Simulation summary

Crystal & System & Theory & Remark & Result \\
\hline
H/Si(001)-(2×1) & reaction BCl3(g) + H* → BCl2* + HCl(g) (exchange with a surface group; the two bonds swap partners) at a surface Si atom, 2.36 nm² simulation cell & transition-state theory on HSE06-D3(BJ)//r2SCAN+rVV10 & not checked against measurements & lg(r/s⁻¹) per free surface site, gas → TS, 1 Torr, 400 °C -6.2; lg(r/s⁻¹) per free surface site, gas → TS, 1 Torr, 600 °C -4.2; lg(r/s⁻¹) per free surface site, gas → TS, 1 Torr, 800 °C -2.9; lg(r/s⁻¹) per free surface site, gas → TS, 1 Torr, 1000 °C -2.0; common logarithm of the rate constant in s⁻¹ for the adsorbed reactant to cross the barrier at 400 °C 1.9; common logarithm of the rate constant in s⁻¹ for the adsorbed reactant to cross the barrier at 600 °C 4.3 \\
silanol-terminated SiO2(101) in the α-cristobalite structure, αOH = 4.9 OH/nm² (single silanols only) & reaction O-SiMe3* + H → O-SiMe2* + CH4 (ligand's removal by a hydrogen atom; following O-H* + SiMe3(NMe2) → O-SiMe3* + HNMe2; the grafted Si is bonded to one O of the surface), 1.63 nm² simulation cell & transition-state theory on HSE06-D3(BJ)//r2SCAN+rVV10 & not checked against measurements; a lower path may exist & lg(r/s⁻¹) per free surface site, gas → TS, 1 Torr, 100 °C -10.0; lg(r/s⁻¹) per free surface site, gas → TS, 1 Torr, 200 °C -6.9; lg(r/s⁻¹) per free surface site, gas → TS, 1 Torr, 300 °C -4.9; lg(r/s⁻¹) per free surface site, gas → TS, 1 Torr, 400 °C -3.5 \\
Ge(111), with one H on each top Ge atom & etch step (*Ge)SiH2F + H2O(g) → *GeH + SiH2F(OH)(g) (H2O breaking the last Si-Ge back bond), 1.25 nm² cell & transition-state theory on HSE06-D3(BJ)//r2SCAN+rVV10 with a ωB97M-V cluster correction & r2SCAN+rVV10 missed its lab check on barriers & common logarithm of the rate in s⁻¹ per empty site for crossing the barrier from the gas at 1 Torr and 25 °C -13.6; common logarithm of the rate in s⁻¹ per empty site for crossing the barrier from the gas at 1 Torr and 250 °C -7.2; common logarithm of the rate in s⁻¹ per empty site for crossing the barrier from the gas at 1 Torr and 600 °C -3.7; log10 of the rate constant in s⁻¹ for passage from the adsorbed state through the TS at 25 °C -6.8; log10 of the rate constant in s⁻¹ for passage from the adsorbed state through the TS at 250 °C 1.3 \\
H/Si(001)-(2×1) & reaction PH3(g) + H* → PH2* + H2(g) (exchange with a surface group; the two bonds swap partners) at a surface Ge atom next to Si, 2.36 nm² simulation cell & transition-state theory on r2SCAN+rVV10 & not checked against measurements & lg(r/s⁻¹) per free surface site, gas → TS, 1 Torr, 400 °C -11.4; lg(r/s⁻¹) per free surface site, gas → TS, 1 Torr, 600 °C -8.0; lg(r/s⁻¹) per free surface site, gas → TS, 1 Torr, 800 °C -5.8; lg(r/s⁻¹) per free surface site, gas → TS, 1 Torr, 1000 °C -4.3 \\
otherwise H-covered 4H-SiC(11-20) & reaction SiF4(g) → SiF3* + F* (dissociative adsorption; SiF3 goes to the C atom and F to the Si atom) at two bonded surface atoms (bare Si and bare C), 1.07 nm² simulation cell & transition-state theory on HSE06-D3(BJ)//r2SCAN+rVV10 & r2SCAN+rVV10 missed its lab check on barriers & lg(r/s⁻¹) per free surface site, gas → TS, 1 Torr, 1100 °C 2.7; lg(r/s⁻¹) per free surface site, gas → TS, 1 Torr, 1350 °C 2.7; lg(r/s⁻¹) per free surface site, gas → TS, 1 Torr, 1600 °C 2.7; common logarithm of the rate constant in s⁻¹ for the adsorbed reactant to cross the barrier at 1100 °C 11.0 \\